First-principles data

Al3Tl2P3S3 (space group Pm) / HSE06 / mean distance from the Al site to its 4 nearest neighbours: 2.344 Å
monoclinic Al3PAsSb (space group Cm, no. 8) / r2SCAN / mean distance from the Al site to its 4 nearest neighbours: 2.505 Å